Computed values

formula, symmetry, method, distance to the next valence band [eV]
Rb2C2O4, "P21/c, no. 14", r2SCAN meta-GGA, 0.00
Ba6ThO8, "Fm-3m, no. 225", r2SCAN meta-GGA, 0.00
CsBiSe2, "R3m, no. 160", r2SCAN+rVV10, 0.46
Cs2Li2HfPo4, "C222, no. 21", r2SCAN+rVV10, 0.76
CaYAgTeSe2, "Cmcm, no. 63", r2SCAN+rVV10, 0.10
RbLa2Ti2NbO10, "P4mm, no. 99", r2SCAN meta-GGA, 0.00
Ca3ScRhO6, "R-3c, no. 167", r2SCAN meta-GGA, 0.08
C20H14F4N4O2, "P-1, no. 2", r2SCAN+rVV10, 0.01
NaCuAl2Se4, I-42m, r2SCAN meta-GGA, 0.00
Ag2CdGeS4, "Pmn21, no. 31", r2SCAN meta-GGA, 0.01
RbZn2(HPO4)(PO4), P-1, r2SCAN meta-GGA, 0.04
K3Er2SbTe6, "C2/m, no. 12", r2SCAN+rVV10, 0.13
YAgCr2O8, "I-4, no. 82", r2SCAN meta-GGA, 0.07
ilmenite CdTiO3, "R-3, no. 148", r2SCAN meta-GGA, 0.00
C11H14N2O2, C2/c, r2SCAN+rVV10, 0.00
cubic Sr2ZnMoO6, -, r2SCAN meta-GGA, 0.00
Cs2CuNbS4, "Fddd, no. 70", r2SCAN+rVV10, 0.00
TmBi2O4Br, "P4/mmm, no. 123", r2SCAN meta-GGA, 0.73
BaAlSi4O3N5, "Cmc21, no. 36", r2SCAN meta-GGA, 0.03
C11H19NO8, "P21, no. 4", r2SCAN+rVV10, 0.00
As2O5, P41212, r2SCAN meta-GGA, 0.00
C9H12N4O4S, "P-1, no. 2", r2SCAN+rVV10, 0.05
Bi2Cu2O2TeSe, "P4mm, no. 99", r2SCAN meta-GGA, 0.44
Tl2CaP4O12, "I-4, no. 82", r2SCAN meta-GGA, 0.65